monoclinic WMo<sub>2</sub>O<sub>6</sub> in P2<sub>1</sub>/c by HSE06 -> calculated density 7.96 g/cm³, decomposition energy ΔE<sub>d</sub> (compound minus competing phases) 12 meV atom⁻¹
MnCu8 in I4/mmm, (110) surface by r²SCAN -> surface formation energy 1.70 J m-2
rhombohedral ZrCu<sub>4</sub>Si<sub>2</sub> in R-3m by r²SCAN -> calculated density 6.96 g/cm³, decomposition energy ΔE<sub>d</sub> (compound minus competing phases) 38 meV atom⁻¹, cohesion energy 4.72 eV/atom, DOS at the Fermi level 0.29 per eV per atom
orthorhombic Zr<sub>6</sub>N<sub>2</sub>H in Pnnm by r²SCAN -> formation energy -1.00 eV/atom
monoclinic Cu<sub>2</sub>ZnSiTe<sub>2</sub>S<sub>2</sub> in C2 by r2SCAN+rVV10 -> calculated density 5.19 g/cm³, cohesion energy 3.64 eV/atom
kotulskite (PdTe) in P63/mmc by r2SCAN+rVV10 -> formation energy -0.35 eV/atom [lab value: formation enthalpy -39 kJ/mol (298 K)]
tetragonal CdAu<sub>2</sub>O<sub>4</sub> in I4<sub>1</sub>/amd by HSE06 -> HSE06 lattice thermal conductivity in the a direction at room temperature from the phonon BTE 19.54 W/(m·K), bb component of the lattice thermal conductivity tensor at room temperature (BTE with HSE06 force constants) 19.54 W/(m·K), lattice part of the thermal conductivity parallel to c at room temperature (Boltzmann transport theory, HSE06 hybrid DFT) 1.74 W/(m·K), mean free path above which phonons carry half of the heat at room temperature (Boltzmann transport, HSE06) 55.7 nm, Tr(κ<sub>L</sub>)/3 of the isotope-pure crystal at room temperature from the phonon Boltzmann equation with HSE06 13.66 W/(m·K), HSE06-BTE ratio of four-phonon to total scattering for heat-conducting modes at room temperature 12.2 %
rhombohedral sodium metaborate in R-3c by r²SCAN -> calculated density 2.55 g/cm³, decomposition energy ΔE<sub>d</sub> (compound minus competing phases) -27 meV atom⁻¹, cohesion energy 5.67 eV/atom [lab value: density 2.464 g/cm³ (hexagonal)]
Cs2AgAlCl6 in Fm-3m, carriers: both by PBEsol, with HSE06's band energies -> best-axis electron mobility from a full-matrix-element calculation 37 cm²/(V s), weighted electron mobility μ(m*<sub>DOS</sub>/m<sub>e</sub>)^(3/2) 7 cm²/(V s), electron momentum scattering time 7 fs, abs(S) at n<sub>e</sub> = 10¹⁸ cm⁻³ (same model) 340 μV/K, acoustic-mode share of the resistance to electron transport, to the nearest 5 percent 0.00 %, m*<sub>DOS</sub> (electrons, HSE06 bands) 0.33 m₀
monoclinic Ni<sub>8</sub>Rh<sub>3</sub> in C2/m by r²SCAN -> net spin moment 0.84 μB per atom
Ti3VC4 in R-3m, spin-orbit: if heavy by r²SCAN -> logarithmic average phonon frequency ω<sub>log</sub> in r2SCAN, including any spin-orbit correction 37.1 meV, intrinsic London penetration depth from r²SCAN, with any correction for spin-orbit coupling 67 nm, ξ<sub>0</sub> (clean limit, r2SCAN + any SOC correction) 159 nm, relative width of the superconducting gap distribution on the Fermi surface in r2SCAN, with any spin-orbit coupling correction 63 %, λ<sub>ep</sub>⟨(ħω)²⟩ in r²SCAN, including any correction for spin–orbit coupling 1125 meV²
monoclinic CuTaO<sub>3</sub> in C2/m by r²SCAN -> volume 13.7 A^3/atom
monoclinic TlMnF<sub>4</sub> in C2/c by r2SCAN+U, with HSE06's ε∞ -> low-frequency dielectric constant 14.0
rhombohedral TlDyTe<sub>2</sub> in R-3m by HSE06 (remark: 4f levels left out) -> theoretical VBM–CBM gap 1.11 eV
pyrochlore samarium dititanate by GGA-PBEsol (remark: 4f levels left out) -> theoretical direct gap E<sub>g</sub>^dir 2.88 eV [lab value: band gap 3.5 eV]
orthorhombic CaAuIn in Pnma by the Boltzmann equation for a metal (on r2SCAN's electron-phonon coupling, with PBEsol's spin-orbit correction) -> electronic mean free path ℓ at room temperature 7.85 nm, phonon-limited electrical resistivity at room temperature (r2SCAN, including any spin-orbit correction) 32.28 micro-ohm cm, ρ(300 K) for 8 nm × 8 nm wire (r2SCAN, SOC-corrected where applicable) 39.6 micro-ohm cm, electron Drude lifetime τ<sub>D</sub> at room temperature from r2SCAN, with spin–orbit correction if any 12.3 fs, r2SCAN electrical resistivity anisotropy ratio (max/min, including any SOC correction) 2.03, r2SCAN electron-phonon resistivity at room temperature in the lowest-resistivity direction, including any SOC correction 23.85 micro-ohm cm